Simulation summary

We ran DFT (r2SCAN) on BaAuH3 (No. 127) and found that its magnetic moment is 0.0 Bohr magnetons per atom.
When Ca2Sn2P3 (No. 166) is calculated with DFT (r2SCAN), the magnetic moment is 0.0 Bohr magnetons per atom.